First-principles data

1. the second transition state in the aqueous cleavage of the Si-N bond of Si(NHSiH3)2(NH2)-NH2 (a cluster model of silicon nitride) by F⁻, 3 further explicit waters, etchant at 1 mol/L, associative path; at this point: H transfer: B3LYP-D4/C-PCM r(Si–N_leaving) 1.884 Å, unsigned wavenumber of the imaginary mode 872 cm-1
2. first-formed intermediate of the etch step in which aqueous HF2⁻ breaks the Si-N linkage of the silicon nitride model compound Si(NHSiH3)F2-NHSiH3, 3 further explicit waters, etchant at 1 mol/L, associative path; at this point: adduct: B3LYP-D4/C-PCM r(Si–N_leaving) 1.750 Å
3. TS3 for H2SO4-assisted Si–N hydrolysis of Si(OH)3-NH2 (Si3N4 cluster model) in water, 3 further explicit waters, etchant at 1 mol/L, its parts already together, associative path; at this point: Si-N breaks and H transfer: B3LYP-D4/C-PCM r(Si–N_leaving) 2.541 Å, unsigned wavenumber of the imaginary mode 101 cm-1
4. sixth transition state in the aqueous cleavage of the Si-N bond of Si(NH2)F2-NHSiH3 (a cluster model of silicon nitride) by F⁻, 3 further explicit waters, etchant at 1 mol/L, associative path; at this point: H transfer: B3LYP-D4/C-PCM r(Si–N_leaving) 2.027 Å, unsigned wavenumber of the imaginary mode 1017 cm-1
5. the seventh transition state in the aqueous cleavage of the Si-N bond of Si(NH2)2F-NHSiH3 (a cluster model of silicon nitride) by H2O2 (keeping its O-O bond), 3 further explicit waters, etchant at 1 mol/L, associative path; at this point: H transfer: B3LYP-D4/C-PCM r(Si–N_leaving) 1.967 Å, unsigned wavenumber of the imaginary mode 808 cm-1
6. the first transition state in the aqueous cleavage of the Si-N bond of SiF2-NH in the ring SiF2NH(SiH2NH)2 (a cluster model of silicon nitride) by HF, 3 further explicit waters, etchant at 1 mol/L, associative path; at this point: Si-F forms and H transfer: B3LYP-D4/C-PCM r(Si–N_leaving) 1.717 Å, unsigned wavenumber of the imaginary mode 147 cm-1, incipient Si–F bond length 2.512 Å, angle between the incoming and leaving groups at the reaction center 75 °
7. the first transition state in the aqueous cleavage of the Si-N bond of Si(NH2)3-NHSi(CH3)3 (a cluster model of SiCN) by water, 3 further explicit waters, in pure water, associative path; at this point: Si-O forms: B3LYP-D4/C-PCM r(Si–N_leaving) 1.727 Å, unsigned wavenumber of the imaginary mode 121 cm-1, incipient Si–O bond length 2.521 Å, angle between the incoming and leaving groups at the reaction center 175 °
8. first TS on the Si-N cleavage pathway for H2F3⁻ attack on the silicon nitride model cluster SiF3-NHSiH3 (solvent: water), 3 further explicit waters, etchant at 1 mol/L, associative path; at this point: Si-F forms and H transfer: B3LYP-D4/C-PCM r(Si–N_leaving) 1.672 Å, unsigned wavenumber of the imaginary mode 92 cm-1, incipient Si–F bond length 2.509 Å, angle between the incoming and leaving groups at the reaction center 79 °
9. fifth intermediate in the aqueous cleavage of the Si-N bond of Si(NHSiH3)2(OH)-NHSiH3 (a cluster model of silicon nitride) by HF with H3PO4, 3 further explicit waters, etchant at 1 mol/L, its parts already together, associative path; at this point: adduct: B3LYP-D4/C-PCM r(Si–N_leaving) 1.709 Å, Si-F bond length (entering group) 1.708 Å, angle between the newly formed bond and the leaving-group bond 92 °
10. first transition state in the aqueous cleavage of the Si-N bond of Si(NH2)2-NH in the ring Si(NH2)2NH(SiH2NH)2 (a cluster model of silicon nitride) by OH⁻, 3 further explicit waters, etchant at 1 mol/L, associative path; at this point: Si-O forms: B3LYP-D4/C-PCM r(Si–N_leaving) 1.737 Å, unsigned wavenumber of the imaginary mode 132 cm-1, incipient Si–O bond length 2.537 Å, angle between the incoming and leaving groups at the reaction center 79 °
11. first transition state in the aqueous cleavage of the Si-N bond of Si(NH2)2(OH)-NH2 (a cluster model of silicon nitride) by F⁻, 3 further explicit waters, etchant at 1 mol/L, associative path; at this point: Si-F forms: B3LYP-D4/C-PCM r(Si–N_leaving) 1.750 Å, unsigned wavenumber of the imaginary mode 170 cm-1, incipient Si–F bond length 2.284 Å, angle between the incoming and leaving groups at the reaction center 80 °
12. second intermediate in the aqueous cleavage of the Si-N bond of Si(OH)3-N(SiH3)2 (a cluster model of silicon nitride) by HO2⁻ (keeping its O-O bond), 3 further explicit waters, etchant at 1 mol/L, associative path; at this point: adduct: B3LYP-D4/C-PCM r(Si–N_leaving) 2.025 Å
13. intermediate in the aqueous cleavage of the Si-N bond of Si(NH2)2-NH in the ring Si(NH2)2NH(SiH2NH) (a cluster model of silicon nitride) by OH⁻, 3 further explicit waters, etchant at 1 mol/L, associative path; at this point: adduct: B3LYP-D4/C-PCM r(Si–N_leaving) 1.782 Å, Si-O bond length (entering group) 1.780 Å, angle between the newly formed bond and the leaving-group bond 94 °
14. first transition state in the aqueous cleavage of the Si-N bond of Si(NH2)3-NHSi(OH)3 (a cluster model of silicon nitride) by F⁻, 3 further explicit waters, etchant at 1 mol/L, associative path; at this point: Si-F forms: B3LYP-D4/C-PCM r(Si–N_leaving) 1.746 Å, unsigned wavenumber of the imaginary mode 130 cm-1, incipient Si–F bond length 2.266 Å, angle between the incoming and leaving groups at the reaction center 81 °
15. fifth transition state in the aqueous cleavage of the Si-N bond of Si(NH2)(OH)2-NHSiH3 (a cluster model of silicon nitride) by OH⁻, 3 further explicit waters, etchant at 1 mol/L, associative path; at this point: Si-N breaks and H transfer: B3LYP-D4/C-PCM r(Si–N_leaving) 2.325 Å, unsigned wavenumber of the imaginary mode 149 cm-1
16. ligand exchange between RuCl4 and SiH3N(CH3)2 to give Ru(N(CH3)2)Cl3 and SiH3Cl in the gas phase: ωB97X-D3(BJ) length of the reacting Si–N bond in the second reactant 1.72 Å, Si–N Mayer bond order in the second reactant (reacting bond) 1.11, Hirshfeld charge at the Si center of the second reactant 0.34 e